DFT results

ZrRuSi (space group P-62m), +1.2% shear strain between [1-100] and [0001]; DFT (PBEsol); electronic density of states near the Fermi level (within about 0.2 eV): 0.463 states/eV per atom; ΔE vs. the undeformed cell: 0.900 meV/atom; shear stress σ<sub>s</sub>: 1.541 GPa
bismuth oxide iodide, free-standing 2D crystal, biaxially strained in plane by +0.75%; DFT-LDA; ionization potential (IP): 6.50 eV
YbMn<sub>2</sub>Ge<sub>2</sub> (space group I4/mmm, no. 139); SCAN+rVV10 (remark: not the ground state; 4f levels left out); calculated E<sub>gap</sub>: 0.00 eV
2H-cuprous aluminate (space group P6<sub>3</sub>/mmc, no. 194), +0.5% equibiaxial strain in (10-10); AM05; electron effective mass m*: 0.63 m0
CBr<sub>2</sub>Se<sub>4</sub> (space group Pna2<sub>1</sub>, no. 33), uniaxial [010] strain of +0.75%; HSE06+D3; calculated E<sub>gap</sub>: 2.47 eV
Hf3ZrC2 (space group Pm); r2SCAN meta-GGA; E<sub>form</sub>: -0.79 eV/atom
bcc argon; rVV10; electron effective mass m*: 0.54 m0; vs measured: Ar (solid, Fm-3m): electron mass 0.45 m_e (from Wannier series of CH3I impurity, impurity exciton spectra)
TaSnS2Se2 (space group P-3m1); mBEEF (remark: doubtful: it includes the strain energy of another functional's geometry); E<sub>form</sub>: -0.51 eV/atom
Ba2BiTaO6 (space group R-3), at 4 GPa; DD-RSH-CAM; photon energy at which the absorption coefficient reaches 10 μm⁻¹: 4.661 eV; reflectivity R(λ = 589 nm): 13.90 %; n at 589 nm: 2.189; optical extinction coefficient at a wavelength of 589 nm: 0.000; n at 193 nm: 3.046; optical extinction coefficient at a wavelength of 193 nm: 0.906
SrAg<sub>2</sub>Te<sub>2</sub> (space group I4/mmm, no. 139); HSE06 hybrid DFT; S-wave velocity of the polycrystalline material: 1.362 km s⁻¹; Debye temperature from elastic constants: 150.6 K
ScMn<sub>2</sub>Ga<sub>4</sub> (space group I4/mmm, no. 139); DFT (PBEsol); mean atomic volume: 14.4 Å^3/atom
Cs<sub>3</sub>SbF<sub>6</sub> (space group R3, no. 146); RS-DDH; calculated smallest direct gap: 7.667 eV
TaWZr<sub>2</sub>C<sub>4</sub> (space group R-3m, no. 166), cell parameters taken from VWZr<sub>2</sub>C<sub>4</sub>; DFT-LDA; electronic density of states near the Fermi level (within about 0.2 eV): 0.292 states/eV per atom
Ta<sub>12</sub>Os<sub>3</sub>Ir (space group I4/mmm, no. 139); DFT (PBEsol); electronic density of states near the Fermi level (within about 0.4 eV): 0.560 states/eV per atom
C<sub>30</sub>H<sub>12</sub>S<sub>4</sub> (space group P-1, no. 2); HSE06+D3(BJ) (remark: doubtful: it includes the strain energy of another functional's geometry); E<sub>form</sub>: 0.08 eV/atom
Ba<sub>3</sub>SrMg<sub>2</sub>Si<sub>4</sub>O<sub>14</sub> (space group Cm, no. 8), uniaxial strain ∥ [010]: +3%, transverse dimensions constant; DFT (PBEsol); ΔE vs. the undeformed cell: 6.036 meV/atom; stress along the uniaxial loading direction (positive for tension): 4.521 GPa